{"formula": "Nd3Ga5SiO14", "sg": "P3", "xc": "r²SCAN", "formation energy [eV/atom]": -2.77}
{"formula": "NaY₂F₇", "sg": "R3̄m, No. 166", "xc": "HSE06, on the structure from r2SCAN, of the electrons alone, at long wavelengths", "birefringence in HSE06": 0.004, "refractive index in HSE06": 1.455}
{"formula": "NaScCl₄", "sg": "Pbcn, No. 60", "case": "(010) surface", "xc": "r²SCAN", "surface energy [J/m2]": 0.19}
{"formula": "Sc6In2O", "sg": "Fm-3m", "case": "(311) surface", "xc": "r²SCAN", "work function [eV]": 3.47}
{"formula": "SrLaCuGaO5", "sg": "Cc", "xc": "r2SCAN+rVV10", "volume [Å³/atom]": 13.5}
{"formula": "MgTi₂O₄", "sg": "R3m, No. 160", "case": "(011̄2) surface", "xc": "r²SCAN", "surface energy [J/m2]": 1.37}
{"formula": "Cd2B2O5", "sg": "P-1", "case": "temperature: 300", "xc": "Boltzmann equation in the hybrid HSE06", "mean lattice thermal conductivity at 300 K by the Boltzmann equation in HSE06 [W/(m K)]": 2.37, "lattice thermal conductivity in its worst direction at 300 K by the Boltzmann equation in HSE06 [W/(m K)]": 1.93, "ratio of the best direction's lattice thermal conductivity to the worst's at 300 K by the Boltzmann equation in HSE06": 1.52, "mean width of the phonons, as a share of their frequency, at 300 K by the Boltzmann equation in HSE06 [%]": 4.59, "share of the lattice thermal conductivity that is tunnelling between modes at 300 K by the Boltzmann equation in HSE06 [%]": 16.87}
{"formula": "TlSb₃S₅", "sg": "P2₁/c, No. 14", "xc": "HSE", "calculated band gap [eV]": 2.12}
{"formula": "LiSn₂Te₃", "sg": "P3̄m1, No. 164", "xc": "r2SCAN+rVV10", "contrast of the reflectance between polarisations at 1064 nm [points]": 5}
{"formula": "Zr3Ta2C5", "sg": "R-3m", "xc": "r²SCAN", "formation energy [eV/atom]": -0.92}
{"formula": "InSbSe₄", "sg": "P2/m, No. 10", "xc": "optB86b-vdW", "density [g/cm³]": 6.14, "energy above competing phases [meV/atom]": 82, "states at Fermi level [per eV per atom]": 0.58}
{"formula": "ScCu₂", "sg": "I4/mmm, No. 139", "case": "(110) surface", "xc": "r²SCAN", "surface energy [J/m2]": 1.41}
{"formula": "Ge(SeO₃)₂", "sg": "P2₁/c, No. 14", "xc": "r²SCAN", "density [g/cm³]": 4.25, "energy above competing phases [meV/atom]": -49, "cohesive energy [eV/atom]": 3.99, "lab value": "density = 4.336 g/cm³ (α, monoclinic, single crystal, X-ray density from lattice parameters)"}
{"formula": "Er₃Pt", "sg": "Pnma, No. 62", "xc": "Meep, on r2SCAN", "wire-grid extinction ratio at 365 nm [dB]": 18.6, "wire-grid transmittance at 365 nm [%]": 63}
{"formula": "Cu₅O₂(PO₄)₂", "sg": "P1̄, No. 2", "case": "temperature: 300, mass of: P, mass: 74.9", "xc": "Boltzmann equation in r2SCAN+U, with P's mass set to 74.9", "remark": "without scattering by spins", "lattice thermal conductivity along b at 300 K by the Boltzmann equation in r2SCAN+U, with one element's mass changed [W/(m K)]": 1.80, "lattice thermal conductivity along c at 300 K by the Boltzmann equation in r2SCAN+U, with one element's mass changed [W/(m K)]": 1.63}
{"formula": "α-gallium nitride", "xc": "r2SCAN+rVV10", "static dielectric constant": 9.8, "lab value": "static permittivity = 10 (wurtzite)"}
{"formula": "Ca4TeSe3", "sg": "R3m", "case": "temperature: 300", "xc": "Boltzmann equation in PET-MAD, on a structure that the potential relaxed and DFT didn't", "share of the lattice thermal conductivity that is tunnelling between modes at 300 K by the Boltzmann equation in a learned potential [%]": 2.12, "share of the heat-carrying phonons' scattering that is by four-phonon collisions at 300 K by the Boltzmann equation in a learned potential [%]": 13.5, "free path beyond which half of the heat is carried at 300 K by the Boltzmann equation in a learned potential [nm]": 21.0, "lattice thermal conductivity along a at 300 K by the Boltzmann equation in a learned potential [W/(m K)]": 4.28, "lattice thermal conductivity along b at 300 K by the Boltzmann equation in a learned potential [W/(m K)]": 4.28, "lattice thermal conductivity along c at 300 K by the Boltzmann equation in a learned potential [W/(m K)]": 1.77}
{"formula": "wurtz-stannite Ag₂CdSiS₄", "case": "(110) surface", "xc": "r2SCAN+rVV10", "surface energy [J/m2]": 0.41}
{"formula": "Ba₂La₃NdCu₂O₁₀", "sg": "Amm2, No. 38", "xc": "r2SCAN+rVV10", "density [g/cm³]": 6.94, "energy above competing phases [meV/atom]": 1}
{"formula": "ordered Hf₀.₁₂₅Ti₀.₈₇₅N", "sg": "Fm3̄m, No. 225", "xc": "r2SCAN+DMFT at 600 K with no U on the anions, paramagnetic, from the conductivity under 0.5 eV", "plasma energy of the conductivity under 0.5 eV by DMFT [eV]": 7.18}
{"formula": "BaY₂S₄", "sg": "Pnma, No. 62", "xc": "r²SCAN", "volume [Å³/atom]": 25.8}
{"formula": "NbPd7", "sg": "I4/mmm", "xc": "r²SCAN", "bulk modulus [GPa]": 194}
{"formula": "Cu₂TcBr₆", "sg": "R3̄, No. 148", "xc": "Boltzmann equation in r2SCAN+rVV10", "share of the lattice thermal conductivity that is tunnelling between modes in r2SCAN at 300 K [%]": 12.23, "mean width of the phonons, as a share of their frequency, in r2SCAN at 300 K [%]": 4.7}
{"formula": "Laves phase CsBi₂", "xc": "r²SCAN", "volume [Å³/atom]": 39.0}